Simulation summary

VF₃ (Fd3̄m, no. 227) by r2SCAN meta-GGA => density 2.59 g/cm³, energy above competing phases 15 meV/atom, cohesive energy 5.09 eV/atom; vs experiment: VF3 (R-3c): cohesive energy 5.09 eV per atom (heats of formation); VF3 (rhombohedral, R-3c): density 3360 kg/m³